DFT results

crystal; space group; functional; rigidity modulus [GPa]; E [GPa]
orthorhombic BiGaO3; Cmcm, No. 63; r²SCAN; 67; 173